Calculated properties

* CuAg3Sb4 (Cm): PET-OMat-S (machine-learned potential) (remark: doubtful) mixing energy relative to AgSb and CuSb in the Cmcm structure 6.401 meV atom⁻¹